Computed values

r2SCAN+rVV10 gives a regular Si-O bond near the interface of amorphous Hf0.5Zr0.5O2 on amorphous SiO2 (1.5 Å into the amorphous SiO2 from interface 1, total charge 0, reaction: Si-O + H2O → Si-OH + H-O) (remark: one path at one site in one model; an end point may not be fully relaxed; may include a change elsewhere in the stack; not checked against measurements) an energy difference between final and initial states, E_f − E_i of -0.05 eV. r2SCAN+rVV10 gives a regular Ge-O bond near the GeO₂/Ge(001) interface (1.4 Å into the amorphous GeO2 from interface 1, total charge 0, reaction: among the atoms of Ge-O + H2O, a step that breaks Ge-O and O-H and forms Ge-O and O-H) (remark: one path at one site in one model; not checked against measurements) an energy difference between final and initial states, E_f − E_i of 0.26 eV.